Computed values

| compound | case | theory | remark | result |
|---|---|---|---|---|
| reaction Ir(EtCp)(cod)* → Ir(cyclo[C(CHCH3)CHCHCHCH])(cod)* + H* on Ir(211) | cod: 1,5-cyclooctadiene | r2SCAN+rVV10//rev-vdW-DF2 | the same calculation in rev-vdW-DF2 missed its lab check; an adsorbate's ring lies on the surface, and has nearly left its metal | activation barrier from the adsorbed reactant 0.70 eV |
| the reaction Rh(hfac)(CO)2* → Rh(CO)2* + hfac* on Rh(211) precovered with 10.1 H per nm² | 1.78 nm² cell, hfac: hexafluoroacetylacetonate | RPBE//rev-vdW-DF2 | the barrier may be far too high, as the path may not begin at the reactant's lowest pose; DFT didn't follow the whole path; the reactant is unbound in this method, so this means little | activation barrier from the adsorbed reactant 0.64 eV |
| reaction MoO2(acac)2* → MoO2(acac)* + acac* on Mo(321) precovered with 7.8 O per nm² | 1.67 nm² cell, acac: acetylacetonate | optB88-vdW//rev-vdW-DF2 | the same calculation in rev-vdW-DF2 missed its lab check on clean surfaces' barriers; DFT didn't follow the whole path | activation barrier from the adsorbed reactant 1.04 eV; energy of the transition state relative to the gas-phase reactant -2.81 eV |